(110)-oriented double perovskite Ba₂MoNiO₆ surface; r2SCAN+U; surface energy 1.0 J m⁻²
Ag₅Cs₁₀MnTa₄Te₂₀ (Fdd2, #43); r2SCAN+rVV10 (remark: the magnetic order is undecided); total magnetic moment per atom 0.1 μ_B/atom
KRh₈Sb₅ (P4/mmm, #123); r2SCAN; volume per atom 20 Å³ per atom
Ba₅LaO₁₈Ta₄Zn₂ (P3, #143); r2SCAN; volume per atom 14 Å³ per atom
Cu2(HCO3)(NO3)3 (P21); r2SCAN+U+rVV10; elastic shear modulus 13 GPa; Young's modulus E 34 GPa
α-CoSn₃; r2SCAN; total magnetic moment per atom 0.0 μ_B/atom
Co₄Ge₂NbSi₂Zr₂ (Immm, #71); r2SCAN; bulk elastic modulus 179 GPa
As₄CsRu₄Sr (P4/mmm, #123); r2SCAN; total magnetic moment per atom 0.0 μ_B/atom